{"compound": "bare MgO(100) surface", "system": "surface Mg atom (bonded to 5 O, and to O of the adsorbate; level with the adsorbate-free surface's top heavy atom; one of 3 alike) beside intact adsorbed W(CO)6, adsorbed at a surface density of 0.71 × 10¹⁴ per cm²", "method": "r2SCAN ΔSCF on r2SCAN+rVV10 geometries", "remark": "its lab check passed, but had no case like this; its calibration, in a metal, may not carry over", "Mg 2p3/2 XPS binding energy referred to the vacuum level of the surface before adsorption and calibrated to a single measured peak [eV]": 53.76}
{"compound": "gaseous CBr2I2⁻", "system": "doublet, anion of: dibromodiiodomethane", "method": "ωB97X-D3(BJ)", "zero point energy (ZPE) [eV]": 0.145, "smallest harmonic wavenumber [cm^-1]": 47, "highest harmonic frequency [cm^-1]": 676}
{"compound": "P_Si at the Σ11 (113)[1-10] symmetric tilt grain boundary in CaF2-type CoSi2", "system": "one segregated atom for every 0.94 nm² of boundary", "method": "RPBE", "remark": "not checked against measurements", "minimum segregation energy over all sites, relative to a substitutional site in bulk CoSi2 (negative if bound) [eV]": -0.26}
{"compound": "the gas-phase dissociative ionization e⁻ + SbH2 → SbH + H⁺ + 2 e⁻", "method": "ωB97M-V//ωB97X-D3(BJ)", "remark": "not checked against measurements", "thermochemical onset at 0 K [eV]": 16.08}
{"compound": "free-standing (101) slab of tetragonal (P42/nmc) Hf0.5Zr0.5O2 with 6 cation layers", "system": "indexed on a 3.6 × 3.6 × 5.2 Å cell, Hf and Zr in alternate planes, bare, doped with 1 Si for Hf per 45 Å² cell, dopants in the outermost cation layer", "method": "one-shot HSE06 on r2SCAN+rVV10 orbitals and geometries", "remark": "the same calculation in r2SCAN+rVV10 missed its lab check; the doped film is only metastable", "E_seg (vs. middle of the slab, negative = favorable) [eV per Si]": -0.142}
{"compound": "low-density amorphous InGaZnO4 (5.53 g/cm³)", "system": "O atom (bonded to 2 Ga and 1 Zn; 2.72 Å from the defect) at an O vacancy (charge +2; the missing O was bonded to 1 In, 2 Ga and 1 Zn; nearest metals Ga at 2.1 Å, Ga at 2.2 Å, In at 2.5 Å, Zn at 2.8 Å and Ga at 3.7 Å)", "method": "LAK on r2SCAN geometries", "remark": "such values missed their lab check; a learned potential made the glass", "oxygen-17 quadrupolar coupling C_Q [MHz]": 4.72}
{"compound": "Sc-substituted polar orthorhombic HfO2 with Sc on 12.5% of cation sites and 3.12% of the O sites vacant to compensate it", "system": "(111) thin film under -2% biaxial strain, one quasirandom Hf28Sc4O62 supercell", "method": "r2SCAN+rVV10", "volume per cation site [Å3]": 32.47, "mean polar displacement of the anions from their fluorite sites [angstrom]": 0.237, "average in-plane stress (positive = tensile, negative = compressive) [GPa]": -6.7}
{"compound": "cubic InAg2La", "space_group": "Fm-3m", "system": "after r2SCAN structural relaxation", "method": "DFT-HSE06", "remark": "the lattice has imaginary phonons at 295 K in one or more functionals", "G/A (ballistic) across (001) [×10¹⁵ S/m²]": 0.366, "G/A (ballistic) across (110) [×10¹⁵ S/m²]": 0.370, "G/A (ballistic) across (111) [×10¹⁵ S/m²]": 0.383}
{"compound": "hydroxylated m-HfO2(-111) with terminal and bridging OH coverages of 2.3 and 2.3 nm⁻²", "system": "surface Hf atom (bonded to 6 O, and to O of the adsorbate; 1.6 Å below the adsorbate-free surface's top heavy atom; one of 3 alike) beside intact adsorbed Mo(CO)6, adsorbed at a surface density of 0.76 × 10¹⁴ per cm²", "method": "r2SCAN+rVV10", "remark": "a bond of the surface opens", "min. Hf-O bond distance [angstrom]": 2.06, "maximum Hf–O bond length [angstrom]": 2.29, "d(Hf–O_ads) [angstrom]": 2.22}
{"compound": "bare monoclinic WO3(001)", "system": "ordered monolayer of the phosphonic acid C2H7O3P (R-PO(OH)2 → RPO3H* + H*, R = ethyl, H* on a surface anion), 3.69 molecules per nm², 2 per cell", "method": "optB88-vdW on rev-vdW-DF2 geometries", "remark": "not checked against measurements; protons moved, so the layer isn't quite the equation's product", "energy change per molecule on reaction of the gas with the uncoated surface (negative if energy is released) [eV]": -2.31}
{"compound": "beta-Ga2O3", "space_group": "C2/m", "system": "O interstitial complexed with Al replacing Ga (O_i–Al_Ga), charge -1, spin 1/2, on the Ga site with 6 O at a mean 2.00 Å, about C1 symmetry, nucleus: Ga with 5 O at 1.86 to 1.99 Å, 1.99 Å from the atom with the most spin", "method": "DFT-HSE06", "remark": "this charge is never the stable one", "⁶⁹Ga nuclear quadrupole coupling eQV_zz/h [MHz]": -16.6, "electric field gradient asymmetry parameter": 0.81, "atomic spin population (Voronoi partitioning) [electrons]": -0.010, "s-orbital spin population in the atom's PAW sphere [electrons]": -0.005, "p-projected spin magnetization within the atom's PAW sphere [electrons]": -0.007}
{"compound": "amorphous indium zinc oxide with an atomic In:Zn ratio of 5:1", "system": "In atom (bonded to 6 O at 2.09 to 2.52 Å), undefected host, quenched structure no. 1", "method": "DFT-r2SCAN", "remark": "such values missed their lab check, which had only other elements; a learned potential made the glass", "¹¹⁵In NMR quadrupolar coupling parameter C_Q [MHz]": 319, "quadrupolar asymmetry parameter ηQ": 0.42}
{"compound": "the gas-phase dissociative electron attachment e⁻ + BCl3(NH3) → BCl2(NH3) + Cl⁻", "method": "ωB97M-V//ωB97X-D3(BJ)", "remark": "not checked against measurements", "thermochemical onset at 0 K [eV]": 1.50}
{"compound": "α-quartz SiO2", "system": "H interstitial complexed with S replacing O (H_i–S_O), charge +1, atom: O with 2 Si at 1.59 to 1.64 Å, 2.9 Å from the defect", "method": "r2SCAN ΔSCF", "remark": "such values missed their lab check", "O 1s core-level shift (CLS) referenced to the ideal bulk crystal [eV]": 1.10, "O 1s BE shift due to initial-state effects, relative to the perfect lattice [eV]": 1.28, "final-state contribution to the O 1s core-level shift relative to the perfect crystal [eV]": -0.18}
{"compound": "electron-impact dissociative attachment of RuOCl gas forming RuCl and O⁻", "method": "CCSD(T)//ωB97X-D3(BJ)", "remark": "not checked against measurements; some of this molecule's thresholds have a large triples correction; a ground state's spin is unsure", "thermochemical onset at 0 K [eV]": 3.42}
{"compound": "4H-polytype SiC, (0001) surface with bilayer steps, remaining dangling bonds terminated by H", "system": "reaction SiCl4(g) → SiCl3* + Cl* (dissociative adsorption) at two neighbouring atoms of a step's edge (bare C and bare C), 2.62 nm² surface cell", "method": "HSE06-D3(BJ)//r2SCAN+rVV10", "remark": "r2SCAN+rVV10 missed its lab check on barriers; a spin crossing wasn't calculated", "surface reaction barrier from the adsorbed reactant, E_act [eV]": 1.45, "energy of the transition state above the separated reactants [eV]": 0.93, "reverse reaction barrier [eV]": 2.59, "overall energy barrier (largest rise from any state to a later one) [eV]": 1.45}
{"compound": "sapphire (Al2O3)", "system": "N replacing O (N_O), charge +2, C1 symmetry, atom: the defect's N, with 1 O and 3 Al as neighbours", "method": "PBEsol at r2SCAN's lattice", "Einstein wavenumber ν̃_E in the stiffest direction with the remaining atoms held fixed [cm^-1]": 696}
{"compound": "AlHI* dissociation to AlH* + I* on the Al3Sc(111) surface exposing both Al and Sc", "method": "optB88-vdW//rev-vdW-DF2", "remark": "this method puts whole depositions too far uphill", "ΔrE for separately adsorbed species [eV]": -0.12}
{"compound": "H at an interstitial site near the interface between (0001)-oriented 4H-SiC and its Al2O3 overlayer", "system": "2.5 Å into the 4H-SiC from interface 1, the Si face, (0001), of 4H-SiC against Al2O3, bonded to 1 C + 1 Si at charge +1, bonded to 3 Si at charge -1", "method": "DFT-HSE06", "remark": "one site in one model; a metastable level; its depth differs with its charge; this method missed its lab check", "Fermi level above the 4H-SiC VBM at which charge states +1 and 0 have equal formation energy [eV]": 2.78, "thermodynamic charge-transition level ε(+1/0) below the conduction-band minimum of 4H-SiC [eV]": 0.36, "(+1/0) charge transition level above the VBM of amorphous Al2O3 [eV]": 4.34, "thermodynamic transition level (+1/0), energy below the conduction band minimum of amorphous Al2O3 [eV]": 1.10}
{"compound": "gaseous WH2F3", "system": "name: trifluorodihydridotungsten", "method": "ωB97X-D3(BJ)", "zero point energy (ZPE) [eV]": 0.613, "smallest harmonic wavenumber [cm^-1]": 131, "highest harmonic frequency [cm^-1]": 2111}
{"compound": "Al", "space_group": "Fm-3m", "system": "jump of one solute Mo atom into a neighboring Al vacancy, 2.83 Å jump with fractional vector 0, 0.5, 0.5", "method": "r2SCAN + a wind-force scattering model", "remark": "this method missed its lab check", "electromigration wind-force coefficient K, Z*_wind × ρ, with j parallel to the jump vector (negative = force in the direction of electron flow) [micro-ohm cm]": -1536}
{"compound": "S-covered Mo(100) at a coverage of 10.1 S atoms/nm², starting from the clean surface", "system": "reaction S(g) → S(surface), 0.79 nm² surface cell", "method": "r2SCAN+rVV10", "remark": "this method missed its lab check; r2SCAN+rVV10's magnetism here may be an artefact", "mean ΔE_rxn from zero up to this coverage [eV]": -6.17}
{"compound": "bilayer of WSSe (S-W-Se from the bottom) in AbA AbA stacking", "system": "atomic planes listed from the bottom, A/B/C for anions and a/b/c for cations", "method": "optB86b-vdW", "remark": "not checked against measurements", "electrostatic potential offset between vacuum plateaus (top minus bottom) [mV]": 1403.8}
{"compound": "SiH2Cl2 + CH3 → SiHCl2 + CH4 (abstraction, gas phase)", "method": "ωB97X-D3(BJ)", "entropy of activation at 298 K and 1 bar (doublet pathway, from separated reactants) [J/(mol K)]": -115.6, "change in zero-point energy on going from the free reactants to the doublet transition state [kJ mol⁻¹]": 0.5}